DFT results

With HSE06, we obtain for a neutral Ag-on-Sc antisite (next to 7 Ag, 1 Ir and 6 Sc) in Ag$_5$IrSc$_6$ (Immm) (24-atom cell) a density of states within about 0.4 eV of the Fermi level of 0.531 states/eV per atom.

Calculations on a neutral vacancy on the Co sublattice (site 2 of 4) in Al$_2$Co$_9$Nb (P4/mmm) (48-atom cell) with r2SCAN yield a density of states within about 0.4 eV of the Fermi level of 0.790 states/eV per atom, a spin polarisation near the Fermi level of -68.20 %, a net spin moment of the cell of 40.39 μB and a largest spin moment on one atom of 1.614 μB.

With r2SCAN-L, we obtain for Hf on the Sn site in SnTi$_3$ (Pm$\bar{3}$m) (1 in 8) a density of states within about 0.4 eV of the Fermi level of 1.402 states/eV per atom.

With BEEF-vdW, we obtain for Ta on the Hf site in CHfTeZr (P$\bar{3}$m1) (1 in 8) a density of states within about 0.4 eV of the Fermi level of 0.290 states/eV per atom.

Calculations on Cr on the vanadium site in A15 SiV$_3$ (4.17% Cr) with r2SCAN+rVV10 (remark: doubtful: the cells may differ in a second way, such as a distortion that only some of them made, so their differences needn't come from the stated change) yield a density of states within about 0.4 eV of the Fermi level of 1.141 states/eV per atom.

Calculations on a neutral Al vacancy (next to 6 Al, 3 Co, 3 Ir and 2 Pt) in Ir2Co2PtAl5 (C2/m) (30-atom cell) with r2SCAN yield a density of states within about 0.4 eV of the Fermi level of 0.354 states/eV per atom.

With PBEsol, we obtain for a neutral vacancy on the Pd sublattice (next to 4 Mn and 8 Pd) in AlMnPd$_6$ (P4/mmm) (32-atom cell) a density of states within about 0.4 eV of the Fermi level of 0.799 states/eV per atom, a spin polarisation near the Fermi level of 8.71 %, a net spin moment of the cell of 16.03 μB and a largest spin moment on one atom of 3.824 μB.

With HSE06, we obtain for Ta3Nb2CrC6 (P3m1) a density of states within about 0.4 eV of the Fermi level of 0.248 states/eV per atom, a spin polarisation near the Fermi level of -10.12 % and a largest spin moment on one atom of 2.491 μB.

Calculations on a neutral vacancy on the Se sublattice in a sheet of Nb$_3$Se$_2$ (45-atom cell) with PBEsol yield a density of states within about 0.4 eV of the Fermi level of 0.467 states/eV per atom.

With HSE06, we obtain for a neutral Si-on-Rh antisite in Rh2PdSi2 (P4/mbm) (30-atom cell) a density of states within about 0.4 eV of the Fermi level of 0.229 states/eV per atom.

Calculations on K on the Sr site (3-fold site) in AgSr$_2$ (C2/m) (1 in 24) with vdW-DF yield a density of states within about 0.4 eV of the Fermi level of 0.697 states/eV per atom.

Calculations on Rh substituting for Ta (14-fold site) in Ta2Se (P4/nmm) (1 in 16) with HSE06+D3(BJ) yield a density of states within about 0.4 eV of the Fermi level of 0.433 states/eV per atom.

Calculations on AuCa$_6$Zn$_5$ (C2/m) with vdW-DF-cx yield a density of states within about 0.4 eV of the Fermi level of 0.619 states/eV per atom.

With HSE06, we obtain for a substitutional Ni atom (14-fold site) in A15 Cr (1 in 32) a density of states within about 0.4 eV of the Fermi level of 0.475 states/eV per atom.

Calculations on Ga$_2$PdRhTi$_2$ (P$\bar{6}$m2) with r2SCAN yield a density of states within about 0.4 eV of the Fermi level of 0.558 states/eV per atom.

With optB88-vdW, we obtain for W substituting for Nb in Nb3Rh (Pm-3n) (8.33% W) a density of states within about 0.4 eV of the Fermi level of 0.971 states/eV per atom.

Calculations on Se on the As site in AsSb$_3$Sc$_4$ (Cmmm) (1 in 4) with r2SCAN yield a density of states within about 0.4 eV of the Fermi level of 0.190 states/eV per atom.

Calculations on Al$_2$Au$_8$Zn (P$\bar{1}$) with PBEsol yield a density of states within about 0.4 eV of the Fermi level of 0.249 states/eV per atom.

With HISS, we obtain for Al$_6$AuPd$_5$ (P2/m) a density of states within about 0.4 eV of the Fermi level of 0.229 states/eV per atom.

Calculations on Al$_3$CoTa$_2$ (P6$_3$/mmc) with SG4 yield a density of states within about 0.4 eV of the Fermi level of 0.688 states/eV per atom.

With HSE06+D3(BJ), we obtain for P on the S site (site 2 of 2) in Hf$_2$S$_4$Se$_2$Ta (P$\bar{3}$m1) (1 in 16) a density of states within about 0.4 eV of the Fermi level of 0.204 states/eV per atom.

Calculations on Cd on the Mg site (12-fold site) in GeMg$_2$ (P4/nmm) (1 in 16) with r2SCAN+SOC yield a density of states within about 0.4 eV of the Fermi level of 0.227 states/eV per atom.

Calculations on Sn on the Se site in 1T-Se$_2$V (1 in 18) with r2SCAN+D3(BJ) yield a density of states within about 0.4 eV of the Fermi level of 0.563 states/eV per atom, a spin polarisation near the Fermi level of 79.93 %, a net spin moment of the cell of 12.96 μB and a largest spin moment on one atom of 1.651 μB.

With PBEsol, we obtain for MoNb$_{14}$Rh (P4/mmm) a density of states within about 0.4 eV of the Fermi level of 1.019 states/eV per atom.